{"formula": "AlOs", "sg": "Pm-3m", "case": "F at an interstitial site, under 1 bar of F2, if no compound forms", "xc": "PBEsol on rescaled r²SCAN geometries", "remark": "not checked against measurements", "log10 of the equilibrium concentration of dissolved F in atoms per host atom at 100 °C": -23.1, "log10 of the equilibrium concentration of dissolved F in atoms per host atom at 400 °C": -14.4, "log10 of the equilibrium concentration of dissolved F in atoms per host atom at 800 °C": -10.2}
{"formula": "amorphous phase of Ru54Ta36N10", "case": "melt-quenched, atoms at rest", "xc": "LDA + Kubo-Greenwood on PBEsol geometries", "remark": "the same calculation in r2SCAN missed its lab check on glasses; a learned potential made the glass", "residual resistivity ρ0 [micro-ohm cm]": 148}
{"formula": "methylated a-SiO2 (SiOCH model) with 2.8 Si-CH3 and 1.4 OH per nm²", "case": "reaction O-H* + WF6 → O-WF5* + HF, 1.45 nm² cell, gas at 10 Pa", "xc": "transition-state theory on optB88-vdW//r²SCAN+rVV10", "remark": "r2SCAN+rVV10 missed its lab check on sticking probabilities; one patch of a glass that a learned potential made; the slab may have a lower form", "log10 of the net rate per site in s⁻¹ at 150 °C, ignoring competing reactions": -5.1, "log10 of the net rate per site in s⁻¹ at 250 °C, ignoring competing reactions": -4.2, "log10 of the net rate per site in s⁻¹ at 350 °C, ignoring competing reactions": -3.6, "log10 of the net rate per site in s⁻¹ at 450 °C, ignoring competing reactions": -3.1}
{"formula": "H2S on NH2/OH/NH-terminated amorphous Si2N2O (1.7/3.4/3.4 groups per nm²)", "case": "coverage 0.85 per nm², intact", "xc": "HSE06-D3//r²SCAN+rVV10", "remark": "not checked against measurements; one small patch, and a learned potential made the glass; the surface is metastable, as it has a lower form", "adsorption energy (negative if bound) [eV]": -0.46}
{"formula": "Sc-doped rutile TiO2 (3 Sc on Ti sites and 1 on interstitial sites per 16 f.u.)", "case": "lowest arrangement found, stress-free, space group P1", "xc": "DFT-PBEsol", "remark": "not checked against measurements; the rutile cell can't hold a distortion that may lower it", "min. optical phonon freq. at Γ (49 atoms/cell, no NAC) [cm⁻¹]": 84, "highest Γ-point optical phonon frequency (49-atom cell, without LO-TO splitting) [cm⁻¹]": 836}
{"formula": "Cl-loss channel forming MoH2Cl3⁻ in DEA to gaseous MoH2Cl4", "xc": "PBE0-D3(BJ)//ωB97X-D3(BJ)", "remark": "not checked against measurements; the neutral has a lower form", "Eth (thermochemical, 0 K) [eV]": -0.65}
{"formula": "orthorhombic platinum dibismuthide", "case": "r2SCAN structure, axes a < b < c", "xc": "LAK + Boltzmann transport with a constant mean free path", "remark": "not checked against measurements; without dispersion, so weakly bound layers or chains may lie too far apart", "transverse orbital magnetoresistance Δρ/ρ at Bλ = 100 T nm (averaged over three axes) [%]": 4.3, "transverse orbital magnetoresistance Δρ/ρ at Bλ = 1000 T nm (averaged over three axes) [%]": 110, "orbital Δρ∥/ρ0 averaged over three axes at Bℓ = 100 T·nm [%]": 1.7, "orbital Δρ∥/ρ0 averaged over three axes at Bℓ = 1000 T·nm [%]": 24}
{"formula": "CoCp(CO)2 adsorbed on bare Rh(111)", "case": "coverage 1.01 per nm², intact", "xc": "r²SCAN+rVV10", "remark": "at best metastable, as a reacted form is lower in r2SCAN+rVV10", "net charge of the adsorbed species by Bader partitioning [e]": -0.11, "ΔWF on adsorption [eV]": -0.70}
{"formula": "one Co atom on free-standing graphene with a single C vacancy", "case": "at the transition state for passing through", "xc": "r²SCAN+rVV10", "distance of the atom from the monolayer mid-plane [Å]": 0.19, "QB(Co) [e]": 0.50, "Hirshfeld atomic spin moment, Co [μB]": 0.00, "N↑ − N↓ [μB]": 0, "nearest-neighbour Co–C distance [Å]": 1.66, "distortion energy of the sheet [eV]": 1.32}
{"formula": "MoOCl* on the Si-terminated hexagonal MoSi2(10-11) surface", "xc": "rev-vdW-DF2", "shortest bond from adsorbate Mo to surface Mo [Å]": 2.38, "closest Mo(ads)–Si(surf) contact [Å]": 2.42, "closest Cl(ads)–Si(surf) contact [Å]": 2.39, "closest O(ads)–Si(surf) contact [Å]": 1.70, "closest O(ads)–Mo(surf) contact [Å]": 2.18, "internal Mo-Cl bond length of the adsorbate [Å]": 2.50}
{"formula": "nitrogen-deficient layered hexagonal GaN (no buckling allowed) with Zn at a cation fraction of 6.25% compensated by vacancies at 2.08% of the nitrogen positions", "case": "stress-free, one quasi-random Ga45Zn3N47 cell", "xc": "DFT (LDA)", "remark": "not checked against measurements", "a-axis length [Å]": 3.296, "cell length c [Å]": 4.637}
{"formula": "amorphous Ga-Zn oxide (Ga:Zn = 5:1)", "case": "O atom (bonded to 2 Ga and 1 Zn; to 3 Ga and 1 Zn without the defect; 2.42 Å from the defect) at interstitial H (charge +1; as a hydroxyl; nearest metals Ga at 2.5 Å, Ga at 2.5 Å, Zn at 2.5 Å, Zn at 2.5 Å and Ga at 2.6 Å)", "xc": "LAK on r²SCAN geometries", "remark": "such values missed their lab check; a learned potential made the glass; includes a lasting rearrangement of the glass", "NQCC C_Q for ¹⁷O [MHz]": 4.48}